First-principles data

Ti3VAl2N2 [P3m1] / PBEsol / elastic tensor component C33: 321.4 GPa / elastic tensor component C44: 139.7 GPa / ν (Hill average): 0.198 / polycrystalline longitudinal sound velocity: 8.627 km s⁻¹ / polycrystalline transverse sound velocity: 5.292 km s⁻¹ / Debye temperature ΘD from the average sound velocity: 749.6 K
Hf2Ta3VC6 [C2/m], (100) surface, 4.7 Å film / r2SCAN / work function: 3.6 eV
hexagonal Ti4SnC2P [P-6m2], scandium substitutional on titanium (Sc_Ti) (site 2 of 2), 1 out of 16 / HISS / density of electronic states g(E) within roughly 0.4 eV on either side of the Fermi level: 0.262 states/eV per atom
cubic LaYRuPd [F-43m] / r2SCAN / calculated energy band gap: 0.0 eV